Computed values

crystal, space group, case, method, remark, result
Ca2Ir2GeSi, "P4mm, #99", "neutral germanium-site vacancy (V_Ge), supercell size: 24 atoms", TM, -, density of states N(E) averaged over approximately EF ± 0.4 eV 0.502 states/eV per atom
Ti4SnC2Se, "P-6m2, #187", "neutral titanium-on-tin antisite (Ti_Sn), supercell size: 32 atoms", WC, -, density of states N(E) averaged over approximately EF ± 0.4 eV 0.547 states/eV per atom
Sc6O5, C2/m, -, HISS, -, density of states N(E) averaged over approximately EF ± 0.4 eV 0.396 states/eV per atom
intermetallic Sr3CaAl8, "Cm, #8", "neutral strontium-site vacancy (V_Sr) (next to 12 Al, 3 Ca and 1 Sr), supercell size: 36 atoms", r2SCAN-L, -, density of states N(E) averaged over approximately EF ± 0.4 eV 0.499 states/eV per atom
intermetallic MnFe5CoNi5, "P4mm, #99", -, vdW-DF-C09, -, density of states N(E) averaged over approximately EF ± 0.4 eV 0.996 states/eV per atom; DOS spin polarization near EF -5.82 %; largest on-site spin moment 2.498 Bohr magnetons
VMo2NbS8 (vanadium molybdenum niobium sulfide), "Cm, #8", "neutral molybdenum-site vacancy (v_Mo) (site 2 of 2), supercell size: 24 atoms", HSE06+D3(BJ), "doubtful: the cell, or its vacuum, may be too small for this result", density of states N(E) averaged over approximately EF ± 0.4 eV 0.205 states/eV per atom
ScHf2ZrN4 (scandium hafnium zirconium nitride), "P2/m, #10", "neutral zirconium-site vacancy (V_Zr), supercell size: 32 atoms", hybrid DFT (HSE06), -, density of states N(E) averaged over approximately EF ± 0.4 eV 0.194 states/eV per atom
AgInSbS4, "Imma, #74", -, BEEF-vdW, -, density of states N(E) averaged over approximately EF ± 0.4 eV 0.338 states/eV per atom
intermetallic Zr3Pd2Zn7, "C2/m, #12", -, r2SCAN-L, -, density of states N(E) averaged over approximately EF ± 0.4 eV 0.832 states/eV per atom
Co2AlSi2 (cobalt aluminum silicide), "P-3m1, #164", "ruthenium substituting for aluminum (Ru_Al), 1 in every 6 substituted", r2SCAN+rVV10, -, density of states N(E) averaged over approximately EF ± 0.4 eV 0.348 states/eV per atom; DOS spin polarization near EF -6.90 %; total spin moment per cell 3.135 Bohr magnetons; largest on-site spin moment 1.450 Bohr magnetons
Nb3AsTe3, "P6_3/m, #176", "lead substituting for arsenic (Pb_As), 1 in every 6 substituted", r2SCAN+SOC, -, density of states N(E) averaged over approximately EF ± 0.4 eV 0.425 states/eV per atom
intermetallic Au2InAl3, "P-4m2, #115", "magnesium substituting for indium (Mg_In), 1 in every 4 substituted", AM05, -, density of states N(E) averaged over approximately EF ± 0.4 eV 0.300 states/eV per atom
Zr5Ti3N8 (zirconium titanium nitride), "Cmm2, #35", "hafnium substituting for zirconium (Hf_Zr) (site 1 of 4), 1 in every 10 substituted", DFT (PBEsol), -, density of states N(E) averaged over approximately EF ± 0.4 eV 0.371 states/eV per atom
TiZr2TaSe8, C2/m, "As substituting for Se (site 1 of 4), 1 in 16", HSE06+D3(BJ), -, density of states N(E) averaged over approximately EF ± 0.4 eV 0.225 states/eV per atom
intermetallic Pd3Cu3In2, "Pmmm, #47", "lead substituting for indium (Pb_In), 1 in every 8 substituted", r2SCAN+SOC, -, density of states N(E) averaged over approximately EF ± 0.4 eV 0.326 states/eV per atom
intermetallic Pd2Sn, "Pnma, #62", -, DFT (PBEsol), -, density of states N(E) averaged over approximately EF ± 0.4 eV 0.350 states/eV per atom